Simulation summary

HSE06 predicts that the polar Pca2₁ phase of ZrO2 with 6.25 cat.% Y and 6.25 cat.% Ta (stress-free, one quasi-random Zr28Y2Ta2O64 cell) (remark: not checked against measurements) has a computed electronic band gap (counting any defect levels) of 5.3 eV.
rev-vdW-DF2 with spin-orbit coupling predicts that a 5-layer stack of WS2 in AbA CaC BcB CaC AcA stacking (sites lettered from the bottom, anions in capitals) (remark: not checked against measurements) has a computed electronic band gap of 1.0 eV.
GGA-PBEsol predicts that antipolar orthorhombic (Pbca) Hf0.5Zr0.5O2 with Si on 6.25% of the cation sites (clamped to the polar phase's (111) plane at -1% biaxial strain, in its own lowest orientation, one quasi-random Hf15Zr15Si2O64 cell) (remark: not checked against measurements) has a computed electronic band gap (counting any defect levels) of 3.6 eV.
HSE06 gives w-AlN:Sb with Sb at 4.17% of cation sites (stress-free, one quasi-random Al46Sb2N48 cell) (remark: this method missed its lab check) a computed electronic band gap (counting any defect levels) of 3.0 eV.
HSE06 on r2SCAN+rVV10 geometries predicts that La–Si co-doped polar o-phase Hf0.5Zr0.5O2 (Pca2_1) with La on 12.5% and Si on 6.25% of cation sites, compensated by vacancies on 3.12% of O sites (stress-free, one quasi-random Hf13Zr13La4Si2O62 cell) (remark: not checked against measurements) has a computed electronic band gap (counting any defect levels) of 5.3 eV.
HSE06 on r2SCAN+rVV10 geometries predicts that Al–Ga co-doped polar o-phase ZrO2 (Pca2_1) with Al on 6.25% and Ga on 6.25% of cation sites, compensated by vacancies on 3.12% of O sites (stress-free, one quasi-random Zr28Al2Ga2O62 cell, lowest unconstrained path found for polarization reversal in 32 formula units) (remark: the polar phase is strongly distorted; the saddle is unconfirmed) has a computed electronic band gap (at the transition state) of 5.2 eV.
r2SCAN+rVV10 predicts that antipolar orthorhombic (Pbca) ZrO2 doped with 3.12 cat.% Ba, charge-compensated by oxygen vacancies on 1.56% of the O sites (clamped to the polar phase's (001) plane at +3% biaxial strain, in its own lowest orientation, one quasi-random Zr31BaO63 cell) (remark: not checked against measurements) has a computed electronic band gap (counting any defect levels) of 4.1 eV.
HSE06 on r2SCAN+rVV10 geometries predicts that the 180° domain wall on (010) in polar orthorhombic (Pca21) HfO2 (with the tetragonal pattern reversed and the polar layers in register, which is locally Pbca, strained across the polar axis by -1.5% along a and 0% along b) (remark: not checked against measurements) has a computed electronic band gap (of a single domain, on the supercell's k-mesh) of 6.1 eV, a computed electronic band gap (with the walls, on the supercell's k-mesh) of 6.0 eV, a ΔE_v (relative to single domain) of -0.01 eV and a CBM relative to the single-domain CBM of -0.10 eV.